| compound | case | theory | remark | result |
|---|---|---|---|---|
| the reaction Ir(CH2CHCH2)3* → Ir(CH2CHCH2)2(CH2CCH2)* + H* on Ir(211) precovered with 2.2 CH2CHCH2 per nm² | 1.82 nm² cell | harmonic transition-state theory on r²SCAN+rVV10//rev-vdW-DF2 | the same calculation in rev-vdW-DF2 missed its lab check on clean surfaces' barriers; may be too fast, as any rise to the separated fragments isn't counted | decadic logarithm of the forward rate coefficient in s⁻¹ at 200 °C 4.0; decadic logarithm of the forward rate coefficient in s⁻¹ at 300 °C 5.6; decadic logarithm of the forward rate coefficient in s⁻¹ at 400 °C 6.7; base-10 logarithm of the reaction probability per incident gas molecule at 300 °C, if not blocked by the layer 0.0 |
| surface step Rh(hfac)* + O* → Rh* + CF3C(O)2CHC(CF3)O* on Rh(100) | hfac: hexafluoroacetylacetonate | harmonic transition-state theory on r²SCAN+rVV10//rev-vdW-DF2 | the same calculation in rev-vdW-DF2 missed its lab check on barriers; a bond is so stretched that an adsorbate may be little more than its pieces; the saddle is only one stage's, and another may be higher; the barrier may be too low, as DFT didn't follow the whole path; the barrier may be far too high, as the path may not begin at the reactant's lowest pose; DFT didn't follow the whole path | log10 k_fwd (s⁻¹ per site, unit coverages) at 200 °C -5.1; log10 k_fwd (s⁻¹ per site, unit coverages) at 300 °C -2.1; log10 k_fwd (s⁻¹ per site, unit coverages) at 400 °C -0.1 |
| MoSi2(110) surface step CH3CCH2(a) → CH2CCH2(a) + H(a) (tetragonal phase, Mo/Si-terminated) | - | harmonic transition-state theory on rev-vdW-DF2 | this method missed its lab check on barriers | decadic logarithm of the forward rate coefficient in s⁻¹ at 200 °C 11.2; decadic logarithm of the forward rate coefficient in s⁻¹ at 300 °C 11.6; decadic logarithm of the forward rate coefficient in s⁻¹ at 400 °C 11.8; log₁₀(k_−1/s⁻¹), reverse step, per site with θ = 1 for each reacting adsorbate, T = 300 °C 10.3 |
| the reaction Si2H6* → SiH3SiH2* + H* on Si-terminated C54-TiSi2(111) precovered with 15.4 F per nm² | 1.36 nm² cell | harmonic transition-state theory on RPBE//rev-vdW-DF2 | the surface itself rearranges; the layer rearranges into a lower form than its reference; it may split as it lands; the layer has a lower arrangement that the search missed; counts from the reactant's rearranged layer; the top may be too high, as its layer is in a higher form than the reactant's; may include a further rebuilding of the surface; the reactant is unbound in this method, so this means little | decadic logarithm of the forward rate coefficient in s⁻¹ at 200 °C -12.5; decadic logarithm of the forward rate coefficient in s⁻¹ at 300 °C -8.4; decadic logarithm of the forward rate coefficient in s⁻¹ at 400 °C -5.5 |